Computed values

1. interface of BiScO3 with LaAlxSc1−xO3 (x = 0.25), coherently strained to (001)-oriented K0.5Na0.5TaO3: a dielectric-dependent hybrid with spin–orbit coupling (remark: this method failed a lab check: barrier for electrons) conduction band step from BiScO3 to LaAl0.25Sc0.75O3 1.772 eV
2. interface of SrSnxTi1−xO3 (x = 0.5) with KNbxSb1−xO3 (x = 0.5), coherently strained to (001)-oriented SrTiO3: a dielectric-dependent hybrid with spin–orbit coupling (remark: this method failed a lab check: barrier for electrons) conduction band step from SrSn0.5Ti0.5O3 to KNb0.5Sb0.5O3 -0.501 eV
3. interface of SrTiO3 with LaAlxGa1−xO3 (x = 0.5), coherently strained to (001)-oriented SrTiO3: a dielectric-dependent hybrid with spin–orbit coupling (remark: this method failed a lab check: barrier for electrons) conduction band step from SrTiO3 to LaAl0.5Ga0.5O3 1.933 eV
4. GaN/In0.125Al0.25Ga0.625N on GaN(0001): HSE06 with spin–orbit coupling conduction band step from GaN to In0.125Al0.25Ga0.625N -0.082 eV, calculated band gap of GaN 3.223 eV, calculated band gap of In0.125Al0.25Ga0.625N 3.202 eV
5. interface of InAs with InAs1−xPx (x = 0.3125), coherently strained to (001)-oriented InAs0.6875P0.3125: HSE06 with spin–orbit coupling conduction band step from InAs to InAs0.6875P0.3125 0.141 eV, valence band step from InAs0.6875P0.3125 to InAs 0.153 eV, calculated band gap of InAs 0.310 eV, calculated band gap of InAs0.6875P0.3125 0.605 eV
6. interface of Si with Si1−xGex (x = 0.625), coherently strained to (110)-oriented Si: HSE06 with spin–orbit coupling conduction band step from Si to Si0.375Ge0.625 0.131 eV, valence band step from Si0.375Ge0.625 to Si -0.678 eV, calculated band gap of Si 1.123 eV, calculated band gap of Si0.375Ge0.625 0.575 eV
7. interface of InAs1−xPx (x = 0.875) with InxGa1−xAs (x = 0.625), coherently strained to (001)-oriented InP: HSE06 with spin–orbit coupling conduction band step from InAs0.125P0.875 to In0.625Ga0.375As -0.316 eV, valence band step from In0.625Ga0.375As to InAs0.125P0.875 -0.382 eV, calculated band gap of InAs0.125P0.875 1.234 eV, calculated band gap of In0.625Ga0.375As 0.536 eV
8. interface of Ge with AlAs, coherently strained to (110)-oriented Ge: HSE06 with spin–orbit coupling (remark: this method failed a lab check: barrier for electrons) conduction band step from Ge to AlAs -0.006 eV [experiment: the interface of Ge with AlAs: conduction band offset 0.55 eV (AlAs's edge is the higher, 300 K)]
9. InAs0.75P0.25/InAs0.5625P0.4375 on InAs0.5625P0.4375(001): HSE06 with spin–orbit coupling conduction band step from InAs0.75P0.25 to InAs0.5625P0.4375 0.079 eV, valence band step from InAs0.5625P0.4375 to InAs0.75P0.25 0.111 eV, calculated band gap of InAs0.75P0.25 0.551 eV, calculated band gap of InAs0.5625P0.4375 0.741 eV
10. interface of CdxZn1−xO (x = 0.125) with Mg0.1875Cd0.125Zn0.6875O, coherently strained to (0001)-oriented Cd0.125Zn0.875O: HSE06 with spin–orbit coupling conduction band step from Cd0.125Zn0.875O to Mg0.1875Cd0.125Zn0.6875O 0.191 eV, calculated band gap of Cd0.125Zn0.875O 2.140 eV, calculated band gap of Mg0.1875Cd0.125Zn0.6875O 2.489 eV
11. interface of β-(AlxGa1−x)2O3 (x = 0.375) with β-(AlxGa1−x)2O3 (x = 0.625), coherently strained to (010)-oriented β-Ga2O3: a dielectric-dependent hybrid with spin–orbit coupling conduction band step from β-Al0.75Ga1.25O3 to β-Al1.25Ga0.75O3 0.517 eV, calculated band gap of β-Al0.75Ga1.25O3 5.781 eV, calculated band gap of β-Al1.25Ga0.75O3 6.367 eV
12. interface of InxAl1−xAs (x = 0.4375) with In0.75Al0.25As0.4375P0.5625, coherently strained to (001)-oriented InP: HSE06 with spin–orbit coupling conduction band step from In0.4375Al0.5625As to In0.75Al0.25As0.4375P0.5625 -0.184 eV, valence band step from In0.75Al0.25As0.4375P0.5625 to In0.4375Al0.5625As 0.071 eV, calculated band gap of In0.4375Al0.5625As 1.528 eV, calculated band gap of In0.75Al0.25As0.4375P0.5625 1.415 eV
13. interface of InxAl1−xAs (x = 0.6875) with In0.8125Ga0.1875As0.8125Sb0.1875, coherently strained to (110)-oriented InAs: HSE06 with spin–orbit coupling conduction band step from In0.6875Al0.3125As to In0.8125Ga0.1875As0.8125Sb0.1875 -0.220 eV, valence band step from In0.8125Ga0.1875As0.8125Sb0.1875 to In0.6875Al0.3125As -0.248 eV, calculated band gap of In0.6875Al0.3125As 0.647 eV, calculated band gap of In0.8125Ga0.1875As0.8125Sb0.1875 0.179 eV
14. GaAs0.9375P0.0625/In0.1875Al0.8125As on GaAs(001): HSE06 with spin–orbit coupling conduction band step from GaAs0.9375P0.0625 to In0.1875Al0.8125As 0.107 eV, valence band step from In0.1875Al0.8125As to GaAs0.9375P0.0625 0.387 eV, calculated band gap of GaAs0.9375P0.0625 1.354 eV, calculated band gap of In0.1875Al0.8125As 1.848 eV
15. interface of BaxPb1−xZrO3 (x = 0.5) with SrZrO3, coherently strained to (001)-oriented PbHfO3: a dielectric-dependent hybrid with spin–orbit coupling (remark: this method failed a lab check: barrier for electrons) conduction band step from Ba0.5Pb0.5ZrO3 to SrZrO3 0.645 eV
16. interface of AlSb with AlAs1−xSbx (x = 0.8125), coherently strained to (001)-oriented Al0.5625Ga0.4375Sb: HSE06 with spin–orbit coupling conduction band step from AlSb to AlAs0.1875Sb0.8125 -0.165 eV, valence band step from AlAs0.1875Sb0.8125 to AlSb 0.058 eV, calculated band gap of AlSb 1.505 eV, calculated band gap of AlAs0.1875Sb0.8125 1.397 eV